First-principles data

crystal & symmetry & functional & formation energy [eV atom⁻¹] \\
\hline
HoTm$_{3}$O$_{6}$ & R3, No. 146 & GGA-PBE & -3.6 \\
Ba$_{13}$Ni$_{2}$Zn$_{4}$ & Immm, No. 71 & r²SCAN & 0.0 \\